We ran LDA on trigonal ordered Mg<sub>0.5</sub>Zn<sub>0.5</sub>S<sub>0.5</sub>Se<sub>0.5</sub> [P3m1, #156] and found that its hole mass (harmonic mean over directions) is 0.384 m_e.
When orthorhombic In<sub>2</sub>AlN<sub>3</sub> [Immm, #71] is calculated with optB88-vdW, the hole mass (harmonic mean over directions) is 0.543 m_e.
When cubic Sr<sub>2</sub>GaTaO<sub>6</sub> (strontium gallium tantalate) [Fm-3m, #225] is calculated with PBE (remark: doubtful), the hole mass (harmonic mean over directions) is 1.203 m_e.
When rhombohedral Cu<sub>3</sub>TeS<sub>3</sub>Cl [R3m, #160] (under +3% shear between [1-100] and [11-20]) is calculated with PBEsol (remark: doubtful), the hole mass (harmonic mean over directions) is 0.835 m_e.
When monoclinic GeSi<sub>2</sub>O<sub>6</sub> [C2, #5] is calculated with PBEsol (remark: doubtful), the hole mass (harmonic mean over directions) is 3.528 m_e.
We ran PBEsol on trigonal Al<sub>3</sub>P<sub>2</sub>As [P3m1, #156] and found that its hole mass (harmonic mean over directions) is 0.307 m_e, its shear modulus (Hill average) is 43.63 GPa, its Young's modulus (Hill average) is 111.1 GPa, its elastic constant C11 is 148.7 GPa and its elastic constant C12 is 52.95 GPa.
When orthorhombic ordered PbTi<sub>0.5</sub>Zr<sub>0.5</sub>O<sub>3</sub> [Amm2, #38] is calculated with r2SCAN, the hole mass (harmonic mean over directions) is 0.573 m_e.
When Sc3BN4 [Pm] (at 6 GPa) is calculated with PBEsol, the hole mass (harmonic mean over directions) is 0.985 m_e.
When HgP4 [P21/c] is calculated with AM05, the hole mass (harmonic mean over directions) is 0.310 m_e.
When pyrochlore yttrium pyrogermanate (+2.4% [111] uniaxial strain, lateral dimensions fixed) is calculated with LAK, the hole mass (harmonic mean over directions) is 1.669 m_e.
When cubic perovskite rubidium zinc fluoride [Pm-3m, #221] ((110)-plane biaxial strain: +1%) is calculated with PBE+D3 (remark: doubtful), the hole mass (harmonic mean over directions) is 1.206 m_e.
We ran PBEsol on rhombohedral InGa<sub>3</sub>Al<sub>2</sub>P<sub>6</sub> [R3, #146] (uniaxial [1-100] strain of -1%) and found that its hole mass (harmonic mean over directions) is 0.299 m_e, its energy relative to the unstrained cell is 0.857 meV/atom and its uniaxial stress, positive in tension is -1.253 GPa.